{"compound": "cubic HfS₈Sc₆", "space_group": "Fm3̄m", "method": "DFT-r2SCAN", "formation energy from the elements [eV atom⁻¹]": -2.1}
{"compound": "olivine S₄Yb₂Zn", "method": "DFT-r2SCAN", "formation energy from the elements [eV atom⁻¹]": -1.7}
{"compound": "triclinic C₁₈H₁₃Cl₂NO₂", "space_group": "P1̄", "method": "r²SCAN+rVV10", "formation energy from the elements [eV atom⁻¹]": -0.1}
{"compound": "orthorhombic Mg₄PtY", "space_group": "Pmma", "method": "DFT-r2SCAN", "formation energy from the elements [eV atom⁻¹]": -0.5}
{"compound": "tetragonal AlPt₄Sc₅", "space_group": "P4/mmm", "method": "DFT-r2SCAN", "formation energy from the elements [eV atom⁻¹]": -1.1}
{"compound": "TlAgPb2Cl6", "space_group": "R3", "method": "r²SCAN+rVV10", "formation energy from the elements [eV atom⁻¹]": -1.2}
{"compound": "orthorhombic Ga₂Sc₃Y", "space_group": "Pmc2₁", "method": "DFT-r2SCAN", "formation energy from the elements [eV atom⁻¹]": -0.5}
{"compound": "monoclinic Ga₂O₆TeZn", "space_group": "C2/c", "method": "DFT-r2SCAN", "formation energy from the elements [eV atom⁻¹]": -1.7}